Simulation summary

crystal & space group & theory & ε$_{1}$ at 633 nm & ε″(633 nm) \\
\hline
monoclinic Sr$_{2}$Pd$_{2}$Cu & C2/c & r2SCAN meta-GGA & -2.1 & 12 \\
tetragonal Zr$_{2}$Pt$_{9}$Ga & P4/mmm & r2SCAN meta-GGA & 11 & 36 \\
EuIrAl4Si2 & P4/mmm & r2SCAN meta-GGA & 4.2 & 19 \\
cubic Pd$_{2}$AuBi & Fm$\bar{3}$m & r2SCAN meta-GGA & 1.3 & 21 \\
trigonal La$_{2}$Ag$_{6}$In & P$\bar{3}$m1 & r2SCAN meta-GGA & -11 & 14 \\
B₂ErIr₃ & No. 191 & r2SCAN meta-GGA & 8.7 & 16 \\
tetragonal MgIr$_{2}$Sn & P4/mmm & r2SCAN meta-GGA & 0.49 & 13 \\
Ta5Sb4 & I4/m & r2SCAN meta-GGA & 3.1 & 20 \\
tetragonal SrCaLa$_{2}$Ir & P4/mmm & r2SCAN meta-GGA & 0.34 & 16 \\
cubic ScMnZn$_{4}$ & F$\bar{4}$3m & r2SCAN meta-GGA & -8.5 & 19 \\
CrNiRh6 & P4/mmm & r2SCAN meta-GGA & -27 & 34 \\
orthorhombic Pt$_{2}$RhS$_{4}$ & Imma & r2SCAN meta-GGA & 6.5 & 20 \\
Sc4Ag2ZnGa & R-3m & r2SCAN meta-GGA & 1.7 & 13 \\
cubic BaMg$_{2}$ & Fd$\bar{3}$m & r2SCAN meta-GGA & -10 & 8.7 \\
monoclinic Y$_{3}$In$_{2}$Al$_{2}$ & C2/m & r2SCAN meta-GGA & -0.31 & 16 \\
hexagonal PaHCl$_{2}$ & P6$_{3}$/mmc & r2SCAN+rVV10 & 1.8 & 1.3 \\
tetragonal Zr$_{4}$CoAu & P4/mcc & r2SCAN meta-GGA & -6.3 & 17 \\
SrZnAl & P-6m2 & r2SCAN meta-GGA & -9.4 & 7.2 \\
orthorhombic La$_{2}$Ni$_{3}$P & Fmmm & r2SCAN meta-GGA & -5.9 & 20 \\
SrCa5Mg6 & Cmmm & r2SCAN meta-GGA & -5.7 & 9.6 \\
Y6BiAs2Te3 & C2/m & r2SCAN+rVV10 & 5.7 & 5.4 \\
tetragonal Ba$_{2}$ZnIn$_{3}$Ga$_{4}$ & P$\bar{4}$m2 & r2SCAN meta-GGA & -1.1 & 26 \\
orthorhombic MgCu$_{6}$Zn$_{5}$ & Cmmm & r2SCAN meta-GGA & -14 & 2.0 \\
tetragonal MgRh$_{2}$Al$_{2}$ & P4/mbm & r2SCAN meta-GGA & -3.9 & 15 \\